DFT results

Formula, Space group, System, lab value, Method, Remark, Result
Cs2NaP, No. 194, -, -, DFT (LDA), doubtful: it relaxed to a cell whose proportions differ from the given one's by over 8%, Debye temperature derived from elastic moduli 158.7 K
MoReS3Se, P3m1, at 4 GPa, -, rev-vdW-DF2, -, cell length a 3.178 Å; c-axis length 11.81 Å; D_calc 7.354 g/cm^3; average nearest-neighbor distance 2.416 Å; min. Se–1NN distance 2.522 Å; longest Se bond length in the first coordination shell 2.522 Å
InGa2NAs2, No. 156, -, -, DFT (LDA), doubtful: it includes the strain energy of another functional's geometry, E_f -0.09 eV atom⁻¹
C10H2CuF12O4, P-1, at 4 GPa, -, r²SCAN+D3(BJ), -, largest local spin magnetic moment μ_spin 0.660 μB
V2Nb2C3, No. 12, -, -, PET-MAD-S 1.6 (machine-learned potential), -, VRH shear modulus G 133.1 GPa; E_Hill 334.6 GPa; VRH Poisson's ratio 0.257; longitudinal wave velocity of the polycrystalline aggregate 7.730 km s⁻¹; S-wave velocity of the polycrystalline material 4.420 km s⁻¹; Debye temperature derived from elastic moduli 652.1 K
NbFe3Te4, No. 215, -, -, DFT-HSE06, doubtful: it includes the strain energy of another functional's geometry, E_f -0.34 eV atom⁻¹
Nb3W4Mo, No. 123, -, -, SCAN+rVV10, -, reflectivity at 589 nm 58.45 %; refractive index at 589 nm 3.258; 589 nm extinction coefficient 3.638; refractive index at 193 nm 1.139; 193 nm extinction coefficient 3.482
Cu2PbTe3, Imm2, on the lattice of Cu2SnTe3, -, DFT-PBEsol, -, N(E) within ~0.2 eV of E_F 0.503 states/eV per atom
WPt3, No. 223, -, -, PET-OMat-S (machine-learned potential), doubtful: the cell is unstable against strain in DFT, elastic tensor component C11 511.4 GPa; elastic tensor component C12 132.4 GPa; elastic tensor component C44 -15.20 GPa
cubic PbVO3, -, -, -, DFT-HSE06, -, total magnetic moment per atom 0.20 μB per atom
LiBGeS4, No. 5, -, -, DFT-HSE06, -, computed bandgap 2.21 eV
Ga2Si2S7, No. 12, -, -, DFT-r2SCAN, -, computed minimum direct band gap 1.602 eV
Cs2RbAsF6, Fm-3m, "+2.4% biaxial strain in the (110) plane, other dimensions held", -, DFT-HSE06, -, computed bandgap 5.69 eV
trisodium phosphate, No. 62, -, Na3PO4 (P-421c): formation enthalpy = -1917.4 kJ/mol (298 K), DFT-PBEsol, -, E_f -2.21 eV atom⁻¹
cesium dichlorobromide, No. 194, "+3% (0001) biaxial strain, out-of-plane dimension fixed", -, DFT-PBEsol, -, E_strain 3.823 meV/atom; average in-plane stress (σ_xx + σ_yy)/2 (tensile > 0) 0.448 GPa
MgLi2SiS4, I-42m, -, -, DFT-PBEsol, -, threshold energy for strong absorption (10 per micrometer) 4.123 eV; reflectivity at 589 nm 15.95 %; refractive index at 589 nm 2.330; 589 nm extinction coefficient 0.000; refractive index at 193 nm 2.380; 193 nm extinction coefficient 1.224